Simulation summary

Crystal  Case  Method  Remark  Result
a-In-Ga-O (cation ratio In:Ga = 1:1)  In atom (neighbours O at 2.07, 2.08, 2.08, 2.17 and 2.17 Å; nearest metal Ga at 3.08 Å), pristine structure from quench run 6  DFT-r2SCAN  not checked against measurements; a learned potential made the glass  initial-state In 1s core-level binding energy shift relative to the In average in the defect-free film 0.09 eV
reaction Al(Cp)* → Al* + (Cp)* on Al-terminated Ni2Al3(10-11)  -  harmonic transition-state theory on RPBE//rev-vdW-DF2  -  decadic logarithm of the forward rate coefficient in s⁻¹ at 200 °C 5.4; decadic logarithm of the forward rate coefficient in s⁻¹ at 300 °C 6.5; decadic logarithm of the forward rate coefficient in s⁻¹ at 400 °C 7.3; log10 of the reverse rate coefficient in s⁻¹ per surface site at 300 °C, for unit coverages of the reacting species 5.7; log10 of the reaction probability per gas-surface collision at 300 °C 0.0